GGA-PBEsol gives LaCuAsP [P4/nmm] a magnetization M of 0.00 μ_B/atom. HSE gives F8SnTh [Pm] a theoretical electronic band gap of 6.58 eV. HSE (32% exact exchange) with Kumagai-Oba charge correction gives carbon in +2%-strained Al16Ga28In4N48 a (+/−) CTL depth of 0.434 eV, an effective correlation energy U of 1.09 eV and an optical ionization energy E_opt of 0.747 eV. r2SCAN+rVV10 gives BrCl2Cr2F [Pm] a magnetization M of 0.00 μ_B/atom. r2SCAN+rVV10 gives the (151) surface of Ba2InN [Cmcm] a specific surface energy of 0.48 J/m². r²SCAN gives F6OPb4 [P42/nmc] a theoretical min. direct gap of 3.28 eV. r2SCAN+rVV10 predicts that CsHf3N5Zr [R3m] has a cell volume per atom of 13.7 Å³/atom. r2SCAN+rVV10 predicts that PbRh [Pm-3m] has a magnetization M of 0.00 μ_B/atom.